First-principles data

| Formula | Case | Functional | Remark | Result |
|---|---|---|---|---|
| clean (100)-oriented TiN surface | reaction MoOF4 → MoOF3* + F* at a full inhibitor layer of acetylacetone (enol) (bound by Hacac → C5H7O2* + ½ H2; 3.4 per nm²), cell footprint 1.78 nm² | r2SCAN+rVV10 | - | transition-state Bader charge of the reacting Ti atom 2.04 e; transition-state Bader charge of the reacting Mo atom 2.56 e; transition-state Bader charge of the reacting F atom -0.76 e |
| bare anatase TiO2(101) | etch step CH2F2(g) → CH2F (on 1 O and 1 Ti) + F (on 1 Ti) (CH2F2 breaking its C-F bond), 1.16 nm² cell | r2SCAN+rVV10 | charges from the smooth valence density | transition-state Bader charge q of the reacting titanium atom 2.36 e; transition-state Bader charge q of the reacting oxygen atom -1.07 e; transition-state Bader charge q of the reacting carbon atom 0.83 e; transition-state Bader charge q of the reacting fluorine atom -0.66 e |
| bare C54-phase TiSi2(001) | reaction Ru(dmbd)(CO)3 → C9H9O3Ru* + H* (by C-H scission; Ru(dmbd)(CO)3 = tricarbonyl(2,3-dimethylbutadiene)ruthenium), cell footprint 1.57 nm² | r2SCAN+rVV10 | other bonds change too; the slab has a lower form | transition-state Bader charge of the reacting Ti atom 1.33 e; transition-state Bader charge of the reacting C atom -0.21 e; transition-state Bader charge of the reacting H atom -0.25 e |